DFT results

HSE06 run on BiTaO₄ (bismuth tantalate) (C2/c) finished: net moment = 0.00 μB/atom
LDA run on ZrRu2Be (Fm-3m) finished: net moment = 0.00 μB/atom
HSE06 run on antifluorite magnesium stannide finished: net moment = 0.00 μB/atom
r2SCAN+U run on Ni₃MnO₄ (C2/m) finished: net moment = 0.00 μB/atom